At the PET-OMat-S (machine-learned potential) level, the Sr-La-Ni compound Sr2LaNi [P4mm, no. 99] shows a lowest q = 0 optical phonon frequency ν_opt (minus sign if imaginary) of 36.92 cm⁻¹.
At the DFT (r2SCAN) level, lithium iridium selenide (LiIrSe2) [R-3m, no. 166] (-1.5% biaxial strain parallel to (11-20)) shows a lowest q = 0 optical phonon frequency ν_opt (minus sign if imaginary) of 95.64 cm⁻¹.
At the PET-OMAD-S (machine-learned potential) level, HfNiP [P-6m2] (+1.2% biaxial strain in the (0001) plane) shows a lowest q = 0 optical phonon frequency ν_opt (minus sign if imaginary) of 128.3 cm⁻¹.
At the hybrid DFT (HSE06) level, Pb4Cd2S3Se3 [C2/m] (+2.25% uniaxial strain along [010], other dimensions held) shows a lowest q = 0 optical phonon frequency ν_opt (minus sign if imaginary) of -50.88 cm⁻¹.
At the r2SCAN+rVV10 level, Mo1 S4 Te1 [P2/m, no. 10] (+3% biaxial strain in (100), no Poisson relaxation) shows a lowest q = 0 optical phonon frequency ν_opt (minus sign if imaginary) of 76.49 cm⁻¹.
At the DFT (r2SCAN) level, Cd2 Mg1 S2 Se1 [Imm2, no. 44] (external pressure of 1 GPa) shows a lowest q = 0 optical phonon frequency ν_opt (minus sign if imaginary) of 48.70 cm⁻¹.
At the DFT-LDA level, zinc-blende CdTe [F-43m] (-1.6% uniaxial strain along [110]) shows a lowest q = 0 optical phonon frequency ν_opt (minus sign if imaginary) of 151.1 cm⁻¹.
According to rigid-ion Morse (force field), Ge1 O8 Zr3 [P-43m, no. 215] has a lowest q = 0 optical phonon frequency ν_opt (minus sign if imaginary) of -60.38 cm⁻¹.
At the PET-OMat-S (machine-learned potential) level, the Ti-Nb-Al compound TiNb2Al9 [Fmmm, no. 69] (external pressure of 5 GPa) shows a lowest q = 0 optical phonon frequency ν_opt (minus sign if imaginary) of 126.5 cm⁻¹.
According to GFN1-xTB (tight binding), ordered Si0.5Sn0.25Ge0.25 [Cc, no. 9] (+2% strain along the [001] axis, no transverse cell relaxation) has a lowest q = 0 optical phonon frequency ν_opt (minus sign if imaginary) of 50.17 cm⁻¹.
According to PET-OMAD-S (machine-learned potential), magnesium scandium aluminum sulfide (MgScAlS4) [Imma, no. 74] has a lowest q = 0 optical phonon frequency ν_opt (minus sign if imaginary) of 108.4 cm⁻¹, an average κL at 300 K of 9.539 W/mK and a Tr(κL)/3 at 300 K with zero isotopic mass variance of 9.600 W/mK.
At the r2SCAN+D3(BJ) level, tin molybdenum sulfide (SnMoS4) [Amm2, no. 38] shows a lowest q = 0 optical phonon frequency ν_opt (minus sign if imaginary) of 27.79 cm⁻¹.
According to DFT (r2SCAN), calcium silver copper silicide (CaAgCuSi2) [I-4m2, no. 119] (external pressure of 1.5 GPa) has a lowest q = 0 optical phonon frequency ν_opt (minus sign if imaginary) of 109.0 cm⁻¹.
According to PET-OMAD-S (machine-learned potential), scandium tin telluride (Sc3SnTe2) [Immm, no. 71] has a lowest q = 0 optical phonon frequency ν_opt (minus sign if imaginary) of 60.74 cm⁻¹.
At the r2SCAN+rVV10 level, OsTlOCl4 [C2/m] shows a lowest q = 0 optical phonon frequency ν_opt (minus sign if imaginary) of 44.64 cm⁻¹.
At the hybrid DFT (HSE06) level, lutetium indium gallium nitride (Lu2InGaN4) [Amm2, no. 38] shows a lowest q = 0 optical phonon frequency ν_opt (minus sign if imaginary) of 70.68 cm⁻¹.
According to DFT (PBEsol), Cu2O [Pn-3m] (+1.5% uniaxial strain along [111]) has a lowest q = 0 optical phonon frequency ν_opt (minus sign if imaginary) of 66.88 cm⁻¹.
At the hybrid DFT (HSE06) level, potassium copper oxide (KCuO) [I4/mmm, no. 139] (-1.5% biaxial strain parallel to (001)) shows a lowest q = 0 optical phonon frequency ν_opt (minus sign if imaginary) of 60.32 cm⁻¹.
At the DFT (PBEsol) level, Li2TlPBr6 [R-3] shows a lowest q = 0 optical phonon frequency ν_opt (minus sign if imaginary) of 33.30 cm⁻¹, a mean electronic dielectric constant ε∞ of 4.880 and a polarization-averaged long-wavelength refractive index of 2.209.
According to DFT (r2SCAN), Au2 Ba1 Mg1 O8 V2 [P-3, no. 147] has a lowest q = 0 optical phonon frequency ν_opt (minus sign if imaginary) of 12.63 cm⁻¹.
At the PBEsol+D3(BJ)-ATM level, Cd1 Mg3 S3 Se1 [Pmm2, no. 25] shows a lowest q = 0 optical phonon frequency ν_opt (minus sign if imaginary) of 52.63 cm⁻¹, a mean electronic dielectric constant ε∞ of 4.752 and a polarization-averaged long-wavelength refractive index of 2.180.
At the DFT (r2SCAN) level, the Rh-In compound Rh7In [Fm-3m, no. 225] shows a lowest q = 0 optical phonon frequency ν_opt (minus sign if imaginary) of 98.56 cm⁻¹.
At the SevenNet-0 (machine-learned potential) level, ordered Al0.5In0.5Ni [P63/mmc, no. 194] shows a lowest q = 0 optical phonon frequency ν_opt (minus sign if imaginary) of 77.64 cm⁻¹.
At the DFT (PBEsol) level, strontium indium selenide (SrIn2Se4) [I422, no. 97] (lattice fixed to that of CaIn2Se4) shows a lowest q = 0 optical phonon frequency ν_opt (minus sign if imaginary) of 43.23 cm⁻¹, a mean electronic dielectric constant ε∞ of 7.867, a polarization-averaged long-wavelength refractive index of 2.805 and an optical birefringence (extraordinary minus ordinary) of 0.464.